First-principles data

- orthorhombic silica (SiO2) (space group Ibam, no. 72), Cd_Si (site 2 of 2), 16.7% Cd: DD-r²SCANH net magnetic moment of the simulation cell (spin only) 2 μ_B, maximum site-projected spin moment 0.743 μ_B
- cubic aluminum nitride (AlN) (space group F-43m, no. 216), Hf_Al, 6.25% Hf: TASK (remark: doubtful) net magnetic moment of the simulation cell (spin only) 0.180 μ_B, maximum site-projected spin moment 0.042 μ_B